When Ag2MnGeS4 (I-4) is calculated with DFT (PBEsol), the magnetic moment per atom is 0.00 μ_B/atom. When MoV2TaC4 (No. 25) is calculated with hybrid DFT (HSE06), the electronic density of states near the Fermi level (within about 0.2 eV) is 0.348 states/eV per atom. We ran DFT (r2SCAN) on CaMnCoP2 (No. 119) and found that its electronic density of states near the Fermi level (within about 0.2 eV) is 0.381 states/eV per atom, its GH is 76.83 GPa, its VRH Young's modulus is 179.8 GPa, its elastic modulus C11 is 288.2 GPa, its elastic modulus C12 is 75.09 GPa and its elastic modulus C13 is 51.31 GPa. When KInCl3 (No. 146) (+0.5% (0001) biaxial strain) is calculated with DFT (r2SCAN), the a is 7.610 angstrom, the cell length c is 18.99 angstrom, the density is 2.723 g/cm3, the nearest-neighbor distance averaged over all atoms is 2.711 angstrom, the minimum first-shell coordination distance d_min of Cl is 2.525 angstrom and the distance from Cl to its farthest first-shell neighbor is 2.566 angstrom. When Sr2CuZn (No. 160) is calculated with rVV10, the lowest zone-center optical phonon frequency (negative if imaginary) is 68.21 1/cm. We ran DFT (r2SCAN) on CsZn4BiAs2 (No. 123) (under 1.5 GPa pressure) (remark: without LO-TO splitting) and found that its highest-frequency Γ mode without LO–TO splitting is 220 1/cm. We ran MACE-MPA-0 (machine-learned potential) on GeP2 (No. 205) (under 4 GPa pressure) (remark: without LO-TO splitting) and found that its highest-frequency Γ mode without LO–TO splitting is 480 1/cm. When TaNi2Al (No. 225) (+0.5% (001) biaxial strain) is calculated with PET-MAD-S 1.6 (machine-learned potential), the lowest zone-center optical phonon frequency (negative if imaginary) is 118.3 1/cm.